Simulation summary

Q: What does r2SCAN+D4 give for InGaN2 in P4/mmm (remark: doubtful: it includes the strain energy of another functional's geometry)?
A: The excess enthalpy over a mechanical mixture of Fm3̄m GaN and Fm3̄m InN is 137.0 meV per atom.